First-principles data

| crystal | space group | method | remark | enthalpy of mixing ΔH<sub>mix</sub> from the C2/m end members AuTlBr<sub>4</sub> and AuTlI<sub>4</sub> [meV atom⁻¹] |
|---|---|---|---|---|
| Au<sub>2</sub>Tl<sub>2</sub>I<sub>3</sub>Br<sub>5</sub> | P1, triclinic | HISS+SOC | doubtful: it includes the strain energy of another functional's geometry | 0.836 |